{"compound": "Ca2Ir3InGa4", "space_group": "P-4m2", "method": "DFT (r2SCAN)", "Drude plasma energy ħΩ_p [eV]": 4.11, "rms band velocity at the Fermi level [×10⁵ m/s]": 5.36, "λ × ρ_0 [×10⁻¹⁶ Ω m²]": 16.4, "min. plasma freq. [eV]": 2.79, "maximum plasma frequency [eV]": 4.63, "figure of merit ρλ along the optimal transport axis [×10⁻¹⁶ Ω m²]": 12.9}
{"compound": "Ba2SrCu2", "space_group": "P4/mbm, #127", "method": "DFT (r2SCAN)", "Drude plasma energy ħΩ_p [eV]": 2.02, "rms band velocity at the Fermi level [×10⁵ m/s]": 3.30, "λ × ρ_0 [×10⁻¹⁶ Ω m²]": 41.9, "min. plasma freq. [eV]": 1.98, "maximum plasma frequency [eV]": 2.10, "figure of merit ρλ along the optimal transport axis [×10⁻¹⁶ Ω m²]": 39.8}
{"compound": "Ba(NO2)2·H2O", "space_group": "P65, #170", "method": "DFT (r2SCAN)", "5p-projected electron count per Ba site in the occupied bands": 6.0, "occupied Ba 5p band center relative to the valence band maximum [eV]": -10.84, "2p-projected electron count per N site in the occupied bands": 2.5, "occupied N 2p band center relative to the valence band maximum [eV]": -5.94, "1s-projected electron count per H site in the occupied bands": 0.4, "occupied H 1s band center relative to the valence band maximum [eV]": -7.41}
{"compound": "SrRh4Sb2", "space_group": "P42/mnm, #136", "method": "DFT (r2SCAN)", "bulk elastic modulus [GPa]": 140}
{"compound": "Y6GaSb2", "space_group": "P-62m", "method": "r2SCAN+rVV10", "Y-4d N(E_F) per eV per Y atom": 0.92, "Ga-4s N(E_F) per eV per Ga atom": 0.036, "Ga-4p N(E_F) per eV per Ga atom": 0.22, "Sb-5s N(E_F) per eV per Sb atom": 0.007, "Sb-5p N(E_F) per eV per Sb atom": 0.088}
{"compound": "CsRbNaBP2", "space_group": "C2/m, #12", "method": "r2SCAN+rVV10", "average electron effective mass [m0]": 0.65}
{"compound": "CrOSe", "space_group": "C2/m", "method": "r2SCAN shifted to the HSE06 gap", "n_c(589 nm)": 2.80, "b-axis refractive index at 589 nm": 3.51, "RI (589 nm, ⊥ bc plane)": 3.82}
{"compound": "K4Mo3O7(O2)4·2H2O", "space_group": "P-1, #2", "method": "DFT (r2SCAN)", "ΔH_f [eV/atom]": -1.58}
{"compound": "TaMo2Te6", "space_group": "C2/m, #12", "method": "r2SCAN+rVV10", "Ta-5d N(E_F) per eV per Ta atom": 0.18, "Mo-4d N(E_F) per eV per Mo atom": 0.44, "Te-5s N(E_F) per eV per Te atom": 0.004, "Te-5p N(E_F) per eV per Te atom": 0.13}
{"compound": "Bi3In5O12", "space_group": "Ia-3d, #230", "method": "DFT (r2SCAN)", "average volume per atom [A^3/atom]": 14.5}
{"compound": "La5AsTe5", "space_group": "C2/m, #12", "method": "r2SCAN+rVV10", "ΔH_f [eV/atom]": -1.85}
{"compound": "NaYbMnS3", "space_group": "P21/m", "method": "DFT (r2SCAN)", "average volume per atom [A^3/atom]": 20.9}
{"compound": "C5H7BrO2", "space_group": "P212121, #19", "method": "r2SCAN+rVV10", "stiffness coefficient c11 [GPa]": 19.2, "stiffness coefficient c12 [GPa]": 9.0, "stiffness coefficient c13 [GPa]": 5.2, "stiffness coefficient c22 [GPa]": 22.4, "stiffness coefficient c23 [GPa]": 10.2, "stiffness coefficient c33 [GPa]": 21.8}
{"compound": "C18H30N12NiO8S6", "space_group": "P-1, #2", "method": "r2SCAN+rVV10 shifted to the HSE06 gap", "static index of refraction (electronic only)": 1.82, "ε_∞": 3.32, "index of refraction at 589 nm": 1.88, "long-wavelength Δn": 0.352, "birefringence at 589 nm": 0.420, "Abbe number (ν_d)": 18}
{"compound": "CsEuFeO3", "space_group": "Cmcm, #63", "method": "r2SCAN+U", "mean atoms-in-molecules (AIM) basin volume for Cs [Å3]": 36.0, "mean atoms-in-molecules (AIM) basin volume for Eu [Å3]": 17.6, "mean atoms-in-molecules (AIM) basin volume for Fe [Å3]": 10.6, "mean atoms-in-molecules (AIM) basin volume for O [Å3]": 17.6}
{"compound": "BaInSi", "space_group": "Imma", "method": "DFT (r2SCAN)", "Re ε_r at 633 nm wavelength": 2.0, "imaginary dielectric function ε_2(633 nm)": 11}
{"compound": "C8H10N4O5", "space_group": "P-1", "method": "r2SCAN+rVV10", "hydrostatic pressure coefficient of the energy gap [meV/GPa]": 51.2, "calculated derivative of the band gap with respect to ln V [eV]": -0.95, "calculated hydrostatic deformation potential of the lowest direct gap (dE/d ln V) [eV]": -1.08, "bulk modulus −V(∂P/∂V) [GPa]": 18.5}
{"compound": "Sr2Pd3AuAl4", "space_group": "P-4m2, #115", "method": "DFT (r2SCAN)", "4d-projected electron count per Pd site in the occupied bands": 9.4, "occupied Pd 4d band center relative to the Fermi level [eV]": -3.54, "5d-projected electron count per Au site in the occupied bands": 9.6, "occupied Au 5d band center relative to the Fermi level [eV]": -5.50, "3p-projected electron count per Al site in the occupied bands": 2.3, "occupied Al 3p band center relative to the Fermi level [eV]": -2.75}
{"compound": "La3RhAu2", "space_group": "C2/m, #12", "method": "DFT (r2SCAN)", "calculated electronic band gap E_g with SOC included [eV]": 0.00}
{"compound": "Li2MnF5", "space_group": "C2/c", "method": "r2SCAN + SOC", "MCA constant [MJ/m³]": 0.78, "E_MCA [meV per magnetic atom]": 0.41}
{"compound": "Hf6PdGa2", "space_group": "P-62m, #189", "method": "DFT (r2SCAN)", "average volume per atom [A^3/atom]": 19.8}
{"compound": "Co5SbO8", "space_group": "C2/c, #15", "method": "r2SCAN+U", "stiffness coefficient c46 [GPa]": -15.4}
{"compound": "Rh5PtGa4", "space_group": "P4/mmm, #123", "method": "DFT (r2SCAN)", "magnetic moment on the platinum atom [Bohr magnetons]": 0.18}
{"compound": "Ag2Ga2Sn", "space_group": "C2/m", "method": "DFT (r2SCAN)", "ħω_p (intraband, unscreened) [eV]": 7.36, "minimum unscreened ħω_p over polarizations [eV]": 6.31, "energy of the lowest plasmon mode [eV]": 11.41, "plasmonic figure of merit −ε′/ε″ at 633 nm": 0.58, "fraction of incident sunlight absorbed by an opaque specimen [%]": 25, "luminous transmittance of a 10 nm thick film [%]": 13}
{"compound": "CaHgSi", "space_group": "Cmcm, #63", "method": "DFT (r2SCAN)", "λ at the reflectance dip [nm]": 550, "R_min at the reflectivity dip [%]": 43}
{"compound": "YRhCuSi2", "space_group": "I-4m2, #119", "method": "DFT (r2SCAN)", "closest Si–Si contact distance [angstrom]": 2.37, "nearest-neighbour Cu–Si distance [angstrom]": 2.39, "nearest-neighbour Rh–Si distance [angstrom]": 2.39, "nearest-neighbour Y–Si distance [angstrom]": 3.08}
{"compound": "La2Pd2Pt", "space_group": "Immm", "method": "DFT (r2SCAN)", "stiffness coefficient c11 [GPa]": 121, "stiffness coefficient c12 [GPa]": 75.1, "stiffness coefficient c13 [GPa]": 79.7, "stiffness coefficient c22 [GPa]": 116, "stiffness coefficient c23 [GPa]": 59.2, "stiffness coefficient c33 [GPa]": 150}
{"compound": "C21H15BrN2S", "space_group": "P-1", "method": "r2SCAN+rVV10", "3p-projected electron count per S site in the occupied bands": 3.8, "occupied S 3p band center relative to the valence band maximum [eV]": -4.44, "4p-projected electron count per Br site in the occupied bands": 4.9, "occupied Br 4p band center relative to the valence band maximum [eV]": -3.75}
{"compound": "Ti4C2Se", "space_group": "Cmcm", "method": "DFT (r2SCAN)", "EFG tensor eigenvalue V_zz for C [×10²¹ V/m²]": -0.51, "η_Q(C)": 0.70, "EFG tensor eigenvalue V_zz for Se [×10²¹ V/m²]": -8.86, "η_Q(Se)": 0.63}
{"compound": "C15H14N2O2", "space_group": "P-1, #2", "method": "r2SCAN+rVV10", "VB1–VB2 splitting [eV]": 0.00}
{"compound": "Y2N", "space_group": "P-3m1, #164", "method": "r2SCAN+rVV10", "optical absorption per unit volume of a small spherical particle in water between 400 and 700 nm [μm²/μm³]": 23, "optical absorption per unit volume of a small spherical particle in water between 700 and 1350 nm [μm²/μm³]": 11}
{"compound": "PdSiP", "space_group": "C2/m, #12", "method": "DFT (r2SCAN)", "nearest-neighbour Si–P distance [angstrom]": 2.25, "nearest-neighbour Pd–Si distance [angstrom]": 2.34}